DFT results

r2SCAN run on Ga3As2N (Cmc21) finished: crystallographic density Dx = 5.681 g/cc, average distance from each atom to its closest neighbor = 2.136 Å, cell length a = 11.20 Å, unit cell dimension b = 6.410 Å, unit-cell edge length c = 6.075 Å, average distance from N to its 4 nearest neighbors = 1.996 Å
PBEsol run on inverse Heusler CoFe₂Si finished: volume = 10.6 Å3/atom
r2SCAN run on Mo₂Nb₂CN₃(110) slab (P2/m), film thickness 10.2 Å finished: average distance from each atom to its closest neighbor = 2.125 Å, slab thickness between the outermost nuclei = 9.064 Å, minimum interatomic distance = 2.048 Å
MS-PBEl run on Al₅Cu₂Ni₂Ru(110) slab (P4/mmm), film thickness 8.4 Å finished: WF = 4.70 eV
PBEsol run on Sr₂Ag₂PBi (P3m1), neutral antisite Ag on the Bi sublattice, pure-element reservoirs, 24-atom supercell finished: defect formation enthalpy ΔHf = 1.50 eV
PET-OMAD-S (machine-learned potential) run on GaAl₂Zn₃Au₃Ti₃ (P1̄) finished: bulk modulus B0 = 124 GPa
r2SCAN run on Au₃Sb₂ (Pbam) finished: E_form = 0.01 eV/atom
r2SCAN run on Ir₂Ti₂SiGe (P6̄m2) finished: calculated E_gap = 0.00 eV